Q: What does r2SCAN give for P at the coincidence interface of Cu(001) with TiN(001) (substituting for Cu 1.6 Å from the interface plane, one solute atom per 0.83 nm², matched at 13:9 surface cells, rotated by 33.7°, TiN strained by 1.5% and 1.5%) (remark: not checked against measurements; an idealized interface, with no sites tried inside the TiN)?
A: The energy change on moving the solute from a substitutional site in bulk Cu to the segregation site is -1.02 eV.

Q: What does r2SCAN give for Ge at the Cu(111)/3C-SiC(111) coincidence interface with Si-terminated SiC (on the most strongly compressed Cu site, 0.72 nm²/solute, 13:9 matched surface cells, rotated 13.9°, SiC strained by -1.4%/-1.4%) (remark: not checked against measurements; an idealized interface, with no sites tried inside the SiC)?
A: The energy change on moving the solute from a substitutional site in bulk Cu to the segregation site is -0.03 eV.

Q: What does r2SCAN give for Na at the coincidence interface of Cu(111) with bcc Ta(110) (one solute atom per 0.78 nm², matched at 14:10 surface cells, rotated by 10.2°, Ta strained by 3.1% and -2.7%) (remark: not checked against measurements; an idealized interface, with no sites tried inside the Ta)?
A: The segregation energy at the most stable site, relative to a substitutional site in bulk Cu (negative = favorable segregation) is -0.23 eV.

Q: What does PBEsol give for V at the Σ11 (113)[1-10] symmetric tilt grain boundary in fcc Cu (one solute atom per 0.85 nm²) (remark: the same calculation in r2SCAN missed its lab check)?
A: The segregation energy at the most stable site, relative to a substitutional site in bulk Cu (negative = favorable segregation) is -0.08 eV.

Q: What does r2SCAN give for Fe at the Cu(111)/TaN(0001) coincidence interface with Ta-terminated WC-type TaN (substituting on the most open Cu site, one solute atom per 0.66 nm², matched at 4:3 surface cells, rotated by 30°, TaN strained by -0.6% and -0.6%) (remark: not checked against measurements; an idealized interface, with no sites tried inside the TaN)?
A: The energy change on moving the solute from a substitutional site in bulk Cu to the segregation site is -0.44 eV.

Q: What does PBEsol give for interfacial Se at coincident Cu(111)/Ru(0001) (interfacial solute density of one atom per 0.72 nm², 13:12 surface cells in coincidence at 16.1°, ruthenium layer strained by -2.7% and -2.7%) (remark: not checked against measurements; an idealized interface, with no sites tried inside the Ru)?
A: The segregation energy at the most stable site, relative to a substitutional site in bulk Cu (negative = favorable segregation) is -0.44 eV.

Task: estimate the r2SCAN result for Ta at the coincidence interface of Cu(111) with Ta-terminated trigonal Ta2N(0001) (substitutional on Cu (1.0 Å from the interface plane, one solute per 0.72 nm²), 13:9 commensurate cells, misorientation 13.9°, Ta2N strains -1.2% and -1.2%) (remark: not checked against measurements; an idealized interface, with no sites tried inside the Ta2N).
Answer: energy change on moving the solute from a substitutional site in bulk Cu to the segregation site -0.54 eV